## Co1 Ge2 Ni3 Si2 (space group Pm, monoclinic)
MACE-MPA-0 (machine-learned potential) results
energy of formation: -0.41 eV/atom

## C3 Ge3 Si4 Sn2 (space group P3m1, trigonal)
GGA-PBEsol results
energy of formation: 0.43 eV/atom